Calculated properties

Calculations on adsorbed OH on Al/Sc-terminated Al3Sc(111) with rev-vdW-DF2 yield a shortest O–Al bond length between adsorbate and surface of 2.03 Å, a shortest O–Sc bond length between adsorbate and surface of 2.19 Å and a d_O–H of the adsorbed species of 0.98 Å.

With r2SCAN+rVV10, we obtain for OH/a-Al2O3 (7.2 F nm⁻²) (coverage 0.90 per nm², intact) (remark: one small patch, and a learned potential made the glass; the surface is metastable, as it has a lower form) a shortest bond from adsorbate O to surface Al of 1.83 Å, an O-H(ads)···F hydrogen bond length (shortest, H···F) of 1.71 Å and a largest O-H bond length change upon adsorption of 0.005 Å.

Calculations on O2 adsorbed on bare Al(111) (coverage 0.91 per nm², reacted: split into 2 × O (on Al), 1 O-O bond opened) with vdW-DF2 yield a shortest bond from adsorbate O to surface Al of 1.85 Å.

Calculations on OH on Al/Ni-terminated NiAl(110) in the presence of preadsorbed oxygen (10.7 × 10¹⁴ atoms/cm²) (0.94 nm² cell) with rev-vdW-DF2 (remark: the surface itself rearranges; an adsorbed state may be short-lived) yield a shortest O–Al bond length between adsorbate and surface of 1.91 Å and a d_O–H of the adsorbed species of 0.97 Å.

Calculations on OH adsorbed on Al-terminated theta-CuAl2(001) with rev-vdW-DF2 yield a shortest O–Al bond length between adsorbate and surface of 1.91 Å and a d_O–H of the adsorbed species of 0.98 Å.

With rev-vdW-DF2, we obtain for IrAl(110) slab, Al/Ir-terminated, with adsorbed atomic O a shortest O–Al bond length between adsorbate and surface of 1.83 Å and a shortest O–Ir bond length between adsorbate and surface of 2.20 Å.